First-principles data

compound, space group, system, functional, remark, result
zirconium silicate (ZrSiO4), I41/amd, "aluminum on the silicon site (Al_Si), charge 0, spin 1/2, about Cs symmetry, nucleus: Si with 4 O at 1.62 to 1.63 Å, 3.3 Å from the atom with the most spin", hybrid DFT (HSE06), "a lower, rearranged state exists; the isotropic part lacks core polarization", principal ²⁹Si hyperfine value (smallest in size) 0.84 MHz; principal ²⁹Si hyperfine value (middle in size) 1.72 MHz; principal ²⁹Si hyperfine value (largest in size) 1.92 MHz
m-hafnium oxide, -, "niobium–silicon complex (Nb_Hf–Si_Hf), most stable geometry for each charge state", hybrid DFT (HSE06), not checked against measurements, "lowest principal value of the elastic dipole (positive if it expands the crystal) (charge +1, Fermi level at the valence band top) -21.2 eV; middle principal value of the elastic dipole (positive if it expands the crystal) (charge +1, Fermi level at the valence band top) -3.9 eV; highest principal value of the elastic dipole (positive if it expands the crystal) (charge +1, Fermi level at the valence band top) -0.3 eV"
parallel-plate capacitor of wurtzite-type Al0.67Sc0.33N(0001) with both Mo(110) plates grounded, -, "8 cation planes thick, ordered alloy with zigzag chains of the rarer cation, at +1% biaxial strain, bcc Mo strained to fit the film, abrupt single-domain model", PBEsol on r2SCAN+rVV10 geometries, not checked against measurements, out-of-plane electric field in the film (negative if it opposes the polarization) 1.7 MV/cm
"fluorinated anatase TiO2(101), with 5.2 terminal F and 5.2 bridging F per nm²", -, "Mo atom (in Cl2MoO2; bonded to 2 O and 2 Cl, and to 2 F of the surface) of reacted MoO2Cl2 (turned into Cl2FMoO2 (with F from the slab, on F and Ti)), coverage 0.86 per nm²", r2SCAN ΔSCF on r2SCAN+rVV10 geometries, not checked against measurements; other products may be lower; less sure for a transition metal in a compound, initial-state part of the Mo 3d5/2 shift (relative to Mo bonded to 2 O and 2 Cl in gaseous MoO2Cl2) 2.13 eV
amorphous Ga-Zn-O with Ga:Zn = 2:1, -, "O atom (bonded to 2 Ga and 2 Zn; to 1 Ga and 2 Zn without the defect; 3.72 Å from the defect) at interstitial H (charge +1; as a hydroxyl; nearest metals Ga at 2.3 Å, Zn at 2.4 Å, Ga at 2.5 Å, Ga at 2.5 Å and Zn at 2.6 Å)", DFT (r2SCAN), such values missed their lab check; a learned potential made the glass, quadrupole coupling C_Q of ¹⁷O -3.48 MHz; field-gradient asymmetry η 0.71
interstitial O in amorphous In-Ga-Zn oxide (In:Ga:Zn = 2:1:2), -, "at a site where it rests at charge 0 as a peroxide ion, with O bonded to Ga at 1.97 Å, In at 2.24 Å, and O bonded to Zn at 1.98 Å, Zn at 2.00 Å, Zn at 2.43 Å", DFT (r2SCAN), "a learned potential made the glass; not checked against measurements, and a related check on crystals missed; a single hole may be bound too weakly; one site in one model; includes a lasting rearrangement of the glass", transition level below conduction band (0/-1) 0.39 eV; transition level above valence band (0/-1) 0.72 eV
clean silicon (100) surface with p(2×2) dimer buckling, -, "band of the rock of CH3 bonded to Si (mixed with the antisymmetric Si-C stretch of CH3 bonded to Si; the 3rd highest in wavenumber of 3 such; 2 modes per cell) at the reacting site after the step SiMe3Cl → SiMe3* + Cl*, 1.2 nm² surface cell", r2SCAN+rVV10, the product may have lower forms, harmonic wavenumber of the band's lowest mode 677 cm-1; harmonic wavenumber of the band's highest mode 699 cm-1
Mn diffusion along the coincidence interface of Cu(111) with Ti(0001), -, "matched at 4:3 surface cells, rotated by 30°, Ti strained by -0.6% and -0.6%", DFT (r2SCAN), this method missed its lab check; an idealized interface, segregation energy from its most stable site in bulk Cu (negative if bound) 0.01 eV
clean GaAs(110) under −3.0% biaxial strain, -, "neutral Sb atom on As's site, 1.27 nm² supercell", r2SCAN+rVV10, this method missed its lab check, segregation energy from the sixth atomic layer to the top atomic layer (negative if favourable) -0.50 eV; segregation energy from the sixth atomic layer to the second atomic layer (negative if favourable) -0.10 eV; segregation energy from the sixth atomic layer to the third atomic layer (negative if favourable) -0.11 eV; segregation energy from the sixth atomic layer to the fourth atomic layer (negative if favourable) -0.01 eV
polar orthorhombic (Pca21) ZrO2 with Ti on 12.5% of the cation sites, -, "(111) film at +2% biaxial strain, one quasi-random Zr28Ti4O64 cell, uniform polarization reversal through the tetragonal structure", DFT (LDA), not checked against measurements; the polar phase is strongly distorted, "switching barrier 28.9 meV per formula unit; energy of the reversed state relative to the start, with the dopants left in place 7.8 meV per formula unit; spontaneous polarization (half the charge switched along c) 48.3 μC/cm²"
"(-111) surface of monoclinic ZrO2, hydroxylated with 4.5 bridging OH per nm²", -, "reaction O-Zr(OtBu)3* + H2O → O-Zr(OH)(OtBu)2* + tBuOH (co-reactant's ligand exchange; following O-H* + Zr(OtBu)4 → O-Zr(OtBu)3* + tBuOH; the grafted Zr is bonded to two O of the surface), cell area 1.33 nm²", r2SCAN+rVV10, -, "H-O distance at the transition state (a bond that the reaction forms) 1.09 Å; Zr-O distance at the transition state (a bond that the reaction forms) 2.71 Å; O-H distance at the transition state (a bond that the reaction breaks) 1.34 Å; Zr-O distance at the transition state (a bond that the reaction breaks, shorter of two) 2.15 Å; Zr-O distance at the transition state (a bond that the reaction breaks, longer of two) 4.07 Å"
gas-phase ligand exchange Ga(CH3)3 + Al(N(CH3)2)3 → Ga(N(CH3)2)(CH3)2 + Al(N(CH3)2)2(CH3), -, -, collision-limit rate theory on ωB97M-V//ωB97X-D3(BJ), "not checked against measurements; no saddle was found, and the real rate may be far lower; the pair may be trapped as a complex", "log10 of an upper bound on the rate constant in cm³ molecule⁻¹ s⁻¹ (100 °C, high-pressure limit) -10.8; log10 of an upper bound on the rate constant in cm³ molecule⁻¹ s⁻¹ (200 °C, high-pressure limit) -10.3; log10 of an upper bound on the rate constant in cm³ molecule⁻¹ s⁻¹ (300 °C, high-pressure limit) -10.1; log10 of an upper bound on the rate constant in cm³ molecule⁻¹ s⁻¹ (400 °C, high-pressure limit) -9.9"
a shorted capacitor of polar (Pca21) Hf0.5Zr0.5O2 (001) between O-ended RuO2(100) electrodes, -, "8 cation planes thick, ordered alloy, rutile RuO2 strained to fit the film, abrupt single-domain model, polarization counted from cubic fluorite, with 1/2 O removed and 1/2 N added for each outermost cation at its top interface, polarized away from the top interface, at the interface that the polarization points away from", r2SCAN+rVV10, not checked against measurements; an electrode reconstructed, greatest height of the film's O beyond its outermost cations 1.36 Å
"Mg-Ge co-doped h-BN-like GaN (4.17% Mg, 4.17% Ge of cation sites), constrained to be planar", -, "fully relaxed, single Ga44Mg2Ge2N48 SQS", r2SCAN+rVV10, -, effective coordination number of N 3.6; mean bond length of N 1.942 Å
ferroelectric Pca2_1 ZrO2(001) film sandwiched between Ti-terminated TiN(111) electrodes under short-circuit conditions, -, "8 cation planes thick, rock-salt TiN strained to fit the film, abrupt single-domain model, polarization counted from cubic fluorite, with 1/2 O removed and 1/2 N added for each outermost cation at its top interface, polarized toward the top interface", TASK on r2SCAN+rVV10 geometries, "not checked against measurements; a band edge is near the Fermi level in r2SCAN+rVV10, so carriers may spill into the film; electrons in the film probably pin an interface's barrier; a band edge is near the Fermi level in r2SCAN+rVV10, so carriers may spill into the film in the reference capacitor; electrons in the film probably pin an interface's barrier in the reference capacitor", shift of the top interface's electron barrier from the stoichiometric interface's -0.12 eV
the reaction cyclo[C(CH3)(SiI2)CHCHCHCH]* → cyclo[C(CH3)(SiI)CHCHCHCH]* + I* on Si-terminated ZrSi2(021) (axes c < a < b), -, -, rev-vdW-DF2, "this method missed its lab check; the saddle has no imaginary mode on a rigid slab; the barrier may be too low, as DFT didn't follow the whole path", activation barrier from the adsorbed reactant 0.13 eV
(101)-oriented alpha-cristobalite SiO2 with 4.9 Q3 Si-OH surface sites per nm², -, "band of the N-N stretch of NH2 bonded to N and Ru (mixed with the wag of NH2 bonded to N and Ru; one mode per cell) at the reacting site after the step O-Ru(EtCp)* + N2H4 → O-Ru(NHNH2)* + EtCpH (earlier: Ru(EtCp)(dmpd) binds at O-H and loses dmpd as Hdmpd; dmpd = 2,4-dimethylpentadienyl), 1.6 nm² surface cell", rev-vdW-DF2, such values missed their lab check in r2SCAN+rVV10; the product may have lower forms, harmonic wavenumber 922 cm-1
dissociation of MgH(NiPr2)⁻ into Mg(NiPr2) and H⁻ in the gas phase, -, -, ωB97M-V//ωB97X-D3(BJ), not checked against measurements; the ion is at best metastable, dissociation energy at 0 K 2.30 eV
the gas-phase dissociative ionization e⁻ + SiF(NMe2)2 → SiF(NMe2)⁺ + NMe2 + 2 e⁻, -, -, CCSD(T)//ωB97X-D3(BJ), not checked against measurements, thermochemical threshold energy at 0 K 10.80 eV
pristine Au(111) slab, -, "band of the skeletal bend at N bonded to two Au and two C (mixed with the antisymmetric Au-N stretch of N bonded to two Au and two C; the lower in wavenumber of 2 such; one mode per cell) at the reacting site after the step SiMe3(NMe2) → SiMe3* + NMe2*, 1.2 nm² surface cell", r2SCAN+rVV10, not checked against measurements; the real surface's full reconstruction is left out; the product may have lower forms, "infrared intensity (per cell, field normal to the surface) 0.1 km/mol"
"aqueous-phase scission of the Si-N linkage of the cluster Si(NHSiH3)F2-NHSiH3 (model for Si3N4) by HO2⁻, keeping the anion's O-O bond unbroken", -, "explicit solvation by 3 further H2O, 1 mol dm⁻³ etchant, by an associative mechanism", LC-ωPBE-D3(BJ)/SMD//B3LYP-D4, this method missed its lab check; the change with temperature is unreliable; ωB97M-V's Si-N barriers are far below those from measured etch rates, "log10 of the Eyring rate per bond in s⁻¹ (80 °C, 1 mol/L of etchant) 5.6"
shorted FeCAP made of (001)-oriented Pca21 HfO2 and Cr(110) electrodes, -, "8 cation planes thick, bcc Cr strained to fit the film, abrupt single-domain model, polarization counted from cubic fluorite, at the interface that the polarization points away from", r2SCAN+rVV10, not checked against measurements; the electrode is strained by up to 5.4%, areal density of contacts from the film's O to the electrode's Cr 22.9 per nm²; shortest length of contacts from the film's O to the electrode's Cr 1.90 Å; mean length of contacts from the film's O to the electrode's Cr 2.03 Å; areal density of contacts from the film's Hf to the electrode's Cr 30.6 per nm²; shortest length of contacts from the film's Hf to the electrode's Cr 2.86 Å; mean length of contacts from the film's Hf to the electrode's Cr 3.27 Å
Ga at the Σ7 (321)[-111] symmetric tilt grain boundary in bcc Mo, -, one impurity atom per 0.93 nm², DFT (PBEsol), only its sign in r2SCAN was checked against measurements, Rice-Wang change in the work of separation per solute atom (negative if embrittling) (solute at its most stable site on either fracture surface) -0.90 eV
amorphous In-Ga-Zn oxide (In:Ga:Zn = 5:1:3), -, "O atom (bonded to 1 In, 2 Ga and 1 Zn; 3.33 Å from the defect) at interstitial H (charge -1; as H on metal; nearest metals Zn at 1.7 Å, Zn at 1.9 Å, In at 2.3 Å, Ga at 2.4 Å and Zn at 3.1 Å)", DFT (r2SCAN), such values missed their lab check; a learned potential made the glass; usually not the lowest form at this charge, quadrupole coupling C_Q of ¹⁷O -3.30 MHz; field-gradient asymmetry η 0.65